Computed values

Compound	Symmetry	System	Method	Remark	Result
gallium phosphide	-	P-on-Ga antisite defect (PGa), spin-polarized, total moment 0 μB at charge state +2 and 1 μB at charge state +1	r2SCAN meta-GGA	such values missed their lab check	relaxation energy (charge +2, from the geometry of charge +1) 0.43 eV; Huang Rhys factor (charge +2, from the geometry of charge +1) 16; effective phonon energy (charge +2, along the +2/+1 configuration coordinate) 26 meV; relaxation energy (charge +1, from the geometry of charge +2) 0.27 eV; Huang Rhys factor (charge +1, from the geometry of charge +2) 14; effective phonon energy (charge +1, along the +2/+1 configuration coordinate) 19 meV
hydroxylated α-Al₂O₃(11̄02) surface with 4.1 terminal and 4.1 bridging OH groups per nm²	-	surface Al atom (bonded to 5 O, and to Cl of the adsorbate; 1.6 Å below the adsorbate-free surface's top heavy atom) beside reacted HCl (split into Cl (on Al) and H (on O)), at a coverage of 0.82/nm²	PBEsol ΔSCF on r2SCAN+rVV10 geometries	its lab check passed, but had no case like this; its calibration, in a metal, may not carry over; other products may be lower	core-level Al 2p3/2 binding energy (from the vacuum level of the adsorbate-free surface, calibrated to one measured line) 79.10 eV
antipolar orthorhombic (Pbca) ZrO2 with Ho on 12.5% of the cation sites and compensating vacancies on 3.12% of the O sites	-	stress-free, one quasi-random Zr28Ho4O62 cell	r2SCAN+rVV10	-	volume per cation site 34.45 Å³
hydroxylated (101) face of α-cristobalite (SiO₂) bearing 4.9 Q³ silanols per nm²	-	etch step (*O)3SiF + HF(g) → (*O)2SiF2 + *OH (HF breaking the Si-O back bond; biaxially strained by -4%), in-plane cell area of 1.50 nm²	r2SCAN+rVV10	-	length of the new Si-F bond in the product 1.59 Å; length of the new O-H bond in the product 0.97 Å
c-boron nitride	-	C-on-N substitution paired with a H interstitial defect (C_N–Hᵢ), charge -1, spin 1/2, about Cs symmetry, nucleus: C with 4 B at 1.52 to 1.56 Å, part of the defect, 1.52 Å from the atom with the most spin	HSE06 hybrid DFT	this charge is never the stable one	principal ¹³C hyperfine value (smallest in size) -7.32 MHz; principal ¹³C hyperfine value (middle in size) -16.3 MHz; principal ¹³C hyperfine value (largest in size) -16.7 MHz; core-polarization part of the isotropic ¹³C hyperfine coupling -0.14 MHz
amorphous indium zinc oxide with an atomic In:Zn ratio of 2:1	-	O atom (bonded to 4 In at 2.18 to 2.26 Å), no defects, quench #4	r2SCAN meta-GGA	such values missed their lab check; a learned potential made the glass	quadrupole coupling C_Q of ¹⁷O 1.95 MHz; field-gradient asymmetry η 0.42
bare (001)-oriented monoclinic HfO₂ surface	-	ordered monolayer of the phosphonic acid C7H9O3P (R-PO(OH)2 → RPO3H* + H*, R = benzyl, H* on a surface anion)	optB88-vdW on rev-vdW-DF2 geometries	this kind of calculation missed its lab check; at one density or more, includes a rearrangement of the surface; at one density or more, protons moved, so the layer isn't quite the equation's product	packing density with the lowest energy per molecule (out of 2.53 and 3.79) 2.53 molecules/nm²
HfAl₂O₅ with an amorphous structure	-	one Ne atom, most stable location in one simulation box, center-to-nearest-atom distance in undisturbed glass: 2.37 Å, shortest contact: Ne···O 2.45 Å	r2SCAN on r2SCAN+rVV10 geometries	not checked against measurements; a learned potential made the glass	solution energy (from the free gas, negative if bound) 0.63 eV
clean buckled-dimer Ge(100)-p(2×2)	-	reaction ZnEt* → Zn* + Et* (further dissociation; following ZnEt2 → ZnEt* + Et*; the grafted Zn is bonded to one Ge of the surface), surface supercell of 1.28 nm²	transition-state theory on rev-vdW-DF2//r2SCAN+rVV10	not checked against measurements	log10 of the rate constant of crossing the barrier in s⁻¹ (100 °C) 5.6; log10 of the rate constant of crossing the barrier in s⁻¹ (200 °C) 7.0; log10 of the rate constant of crossing the barrier in s⁻¹ (300 °C) 7.9; log10 of the rate constant of crossing the barrier in s⁻¹ (400 °C) 8.5
the gas-phase protolysis Zn(C2H5)2 + H2O2 → Zn(C2H5)(OOH) + C2H6	-	-	ωB97X-D3(BJ)	-	Zn-C distance (reacting bond in the first reactant) 1.96 Å; Zn-C Mayer bond order (reacting bond in the first reactant) 0.97; Hirshfeld charge on the Zn in the first reactant 0.48 e; H-O distance (reacting bond in the second reactant) 0.97 Å; H-O Mayer bond order (reacting bond in the second reactant) 0.98
bilayer of GaSe-type Ga2SeTe (Te-Ga-Ga-Se from the bottom) on GaSe-type Ga2SeTe (Se-Ga-Ga-Te from the bottom) sliding from AbbA BaaB to AbbA CbbC stacking	-	registry given bottom first, anions in caps	optB86b-vdW	not checked against measurements; sensitive to the choice of valence shells	interlayer binding energy (in AbbA BaaB stacking) 19.26 meV/Å²; sliding barrier (out of AbbA BaaB stacking) 21.57 meV per unit cell; sliding barrier per area (out of AbbA BaaB stacking) 1.609 meV/Å²; sliding barrier (out of AbbA CbbC stacking) 13.72 meV per unit cell; peak interlayer shear stress (out of AbbA BaaB stacking) 327 MPa
lanthanum-doped HfO₂ in the polar Pca2_1 phase, La on 6.25% of cation sites with compensating V_O on 1.56% of O sites	-	(111) film, 0% biaxial strain, Hf₃₀La₂O₆₃ SQS cell, homogeneous polarization switching via the tetragonal phase	r2SCAN+rVV10	the tetragonal structure is distorted	mean travel of the anions relative to the cations 0.527 Å; effective charge of an anion over its travel -1.94 e
gallium nitride	-	Mn-on-Ga substitution paired with a Ga monovacancy (MnGa–VGa), charge -3, spin 2, about Cs symmetry, nucleus: Ga with 4 N at 1.92 to 1.96 Å, 3.24 Å from the atom with the most spin, mean of 2 alike	PBEsol on HSE06 geometries	may be spin-contaminated	quadrupole coupling eQVzz/h of ⁶⁹Ga -9.44 MHz; net spin on the atom (in its Voronoi cell) 0.009 electrons
reactant complex of the gas-phase ligand exchange TaH3Cp2 + Al(CH3)3 → TaH2(CH3)Cp2 + AlH(CH3)2	-	spin singlet	ωB97X-D3(BJ)	-	Al-H distance (bond that the reaction forms) 1.79 Å; Al-H Mayer bond order (bond that the reaction forms) 0.24
silicon	-	Te substitutional paired with a Te substitutional (TeSi–TeSi), spin-polarized, total moment 0 μB at charge state +2 and 1 μB at charge state +1	DD-r2SCAN	it has rearranged away from the named sites	mass-weighted displacement ΔQ between the charge states (+2/+1) 1.10 amu^½ Å; largest displacement of an atom between the charge states (+2/+1) 0.08 Å
amorphous oxide with a metal composition of In:Ga:Zn = 3:1:2	-	In atom (neighbours O at 2.08, 2.17, 2.18, 2.24 and 2.26 Å; H at 1.96 Å; nearest metal In at 3.16 Å; 1.96 Å from the defect) at an O vacancy holding two H (charge +2; as one H on metal and a hydroxyl; the missing O was bonded to 4 In; nearest metals In at 2.1 Å, In at 2.3 Å, In at 2.3 Å, In at 2.6 Å and Ga at 3.5 Å)	HSE06 on r2SCAN geometries	such values missed their lab check, which had only other elements; a learned potential made the glass	quadrupole coupling C_Q of ¹¹⁵In 222 MHz; field-gradient asymmetry η 0.39
the reaction CH3CH(CH3)OH* → CH3CH(CH3)O* + H* on Ru(0001) precovered with 1.9 (MeCp) per nm²	-	1.59 nm² cell	harmonic transition-state theory on RPBE//rev-vdW-DF2	any barrier to entering the layer is left out; may be too fast, as any rise to the separated fragments isn't counted	log10 of the reaction probability per collision from the gas (300 °C, if the layer doesn't block it) -10.8
zirconium disilicide	Cmcm	Ga interstitial defect (Gaᵢ)	PBEsol on r2SCAN geometries	not checked against measurements; it pushes an atom of Si off its site	solution energy (against bulk Ga) 2.82 eV
gas-phase ion-pair formation e⁻ + P(NEt2)2(OH) → P(NEt2)2⁺ + OH⁻ + e⁻	-	-	B2GP-PLYP-D3(BJ)//ωB97X-D3(BJ)	not checked against measurements	thermochemical threshold energy at 0 K 7.49 eV
aluminum nitride	-	Ga-on-Al substitution paired with a S-on-N substitution (GaAl–SN), charge 0, spin 1/2, about Cs symmetry, nucleus: N with 3 Al at 1.85 to 1.89 Å and 1 Ga at 1.96 Å, 1.96 Å from the atom with the most spin, mean of 2 alike	PBEsol on HSE06 geometries	-	isotropic ¹⁴N hyperfine coupling a 47.7 MHz; axial ¹⁴N hyperfine coupling b (A∥ = a + 2b) 3.41 MHz; quadrupole coupling eQVzz/h of ¹⁴N 1.12 MHz; net spin on the atom (in its Voronoi cell) 0.083 electrons
H_i in a-In-Ti-O (In:Ti = 5:1)	-	In–H–In bridge in charge state -1, bonds of 1.86 and 2.11 Å, min. H···O separation 2.55 Å	r2SCAN meta-GGA	a learned potential made the glass; this method's wavenumbers just missed their lab check	highest harmonic wavenumber of H 1375 cm-1; Bader charge of H -0.46 e
(101̄4) NiCl₂ with one additional NiCl₂ unit	-	reaction Ni(en)* + 2 Cl* → NiCl2(en)(g) (en = ethylenediamine) at the added Ni atom (originally bonded to 4 Cl), cell area 1.44 nm²	r2SCAN+rVV10	not checked against measurements	desorption energy of the etch product 2.08 eV
Al₂SiO₅ with an amorphous structure	-	reaction Si-O + HCl → Si-Cl + H-O of one molecule with one Si-O bond, at one typical 1.63 Å bond of the attacked SiO4 unit, leaving O shared by 2 Si with a bond angle of 137°, molecule adjacent prior to reaction	r2SCAN+rVV10	a learned potential made the glass; other bonds change too	distance from the attacked Si to the leaving O 1.59 Å; distance from the attacked Si to the molecule's Cl 3.13 Å; distance from the molecule's Cl to the transferred H 1.29 Å; distance from the leaving O to the transferred H 2.93 Å
amorphous oxide with a metal composition of In:Ga:Zn = 3:2:1	-	Ga atom (neighbours O at 1.84, 1.87, 1.87 and 1.92 Å; nearest metal In at 3.17 Å; 2.46 Å from the defect) at interstitial H (charge +1; as a hydroxyl; nearest metals Zn at 2.4 Å, Ga at 2.5 Å, Zn at 2.5 Å, In at 2.9 Å and In at 3.1 Å)	LAK ΔSCF on r2SCAN geometries	not checked against measurements; a learned potential made the glass; without the cell's charged background, about 0.2 eV higher per unit of positive charge	core-level Ga 2p binding-energy shift (relative to its element's mean in the defect-free film) 0.07 eV
layered hexagonal ZnO alloyed with Ca (25% of the cation sublattice), flat layers imposed	-	pinned to the wurtzite polymorph's (0001) surface mesh, biaxial in-plane strain of +3%, cation disorder from a single Zn₃₆Ca₁₂O₄₈ SQS	r2SCAN+rVV10	-	effective coordination number of Zn 3.8; mean bond length of Zn 1.990 Å; effective coordination number of Ca 4.8; mean bond length of Ca 2.224 Å; effective coordination number of O 3.8; mean bond length of O 2.035 Å
Rh(CH2CHCHCH2)Cp adsorbed on Rh(111) precovered with 1.9 (Cp) per nm²	-	1.57 nm² cell	RPBE//rev-vdW-DF2	the same calculation in rev-vdW-DF2 missed its lab check on clean surfaces	formation energy (against Rh(CH2CHCHCH2)Cp(g)) 1.40 eV; change in adsorption energy from the clean surface (positive if weaker) 1.97 eV
layered hexagonal (held flat) AlN with Ca on 16.7% of the cation sites and Ti on 16.7% of the cation sites	-	clamped to the wurtzite phase's (0001) plane at +2% biaxial strain, one quasi-random Al32Ca8Ti8N48 cell	DFT-LDA	not checked against measurements	energy relative to the wurtzite film 164.5 meV per formula unit
the reaction CH3NH* → CH3* + NH* on Mo/Si-terminated tetragonal MoSi2(110)	-	-	harmonic transition-state theory on r2SCAN+rVV10//rev-vdW-DF2	the same calculation in rev-vdW-DF2 missed its lab check on barriers	log10 of the forward rate constant in s⁻¹ (200 °C) -2.7; log10 of the forward rate constant in s⁻¹ (300 °C) 0.1; log10 of the forward rate constant in s⁻¹ (400 °C) 2.1; log10 of the backward rate constant in s⁻¹ (300 °C, per site at unit coverages) -6.9
interstitial Ir in amorphous Y₂O₃	-	in the 0 charge state, mean over the most stable site of each cell	HSE06 on r2SCAN geometries	not checked against measurements; a learned potential made the glass	solution energy (against a free Ir atom) -3.82 eV
additional He atom in a-WN	-	in one cell, at the most stable site, with nearby atoms N 2.33, N 2.38, N 2.39, N 2.41, N 2.42, N 2.42, N 2.48, W 2.69, W 2.87, W 2.89, W 2.94, W 2.96, W 3.21, W 3.22 Å away, without zero-point energy	r2SCAN meta-GGA	not checked against measurements; a learned potential made the glass	solution energy at the most stable site (per atom, from He gas) 0.86 eV
decomposition of adsorbed Mo(NH₃)P(PF₃)₃ to adsorbed MoP(PF₃)₃ and NH₃ over the Mo/N-terminated (001) surface of β-Mo₂N	-	-	harmonic transition-state theory on RPBE//rev-vdW-DF2	-	log10 of the forward rate constant in s⁻¹ (200 °C) 11.8; log10 of the forward rate constant in s⁻¹ (300 °C) 12.1; log10 of the forward rate constant in s⁻¹ (400 °C) 12.3
amorphous In-Zn oxide (In:Zn = 1:2)	-	O atom (bonded to 2 In and 2 Zn; 2.29 Å from the defect) at an O vacancy holding one H (charge +1; as H on metal; the missing O was bonded to 5 Zn; nearest metals Zn at 1.9 Å, Zn at 2.0 Å, Zn at 2.1 Å, Zn at 2.4 Å and Zn at 2.5 Å)	LAK on r2SCAN geometries	such values missed their lab check; a learned potential made the glass	quadrupole coupling C_Q of ¹⁷O 2.40 MHz